crystal	case	method	remark	¹¹⁵In NMR quadrupolar coupling parameter C_Q [MHz]	EFG tensor asymmetry
amorphous InGaZnO4 of low density (5.24 g/cm³)	In atom (with a share of the trapped electrons; neighbours O at 2.06 and 2.15 Å; H at 1.89 Å; nearest metal In at 2.76 Å; 1.55 Å from the defect) at an O vacancy holding one H (charge -1; as H on metal; the missing O was bonded to 2 In and 2 Zn; nearest metals In at 1.5 Å, In at 2.1 Å, Zn at 2.5 Å, Zn at 2.6 Å and Ga at 3.9 Å)	LAK on r2SCAN geometries	such values missed their lab check, which had only other elements; a learned potential made the glass; metals trap two of the electrons, and in HSE06 such forms are almost never as stable as charge +1	-309	0.27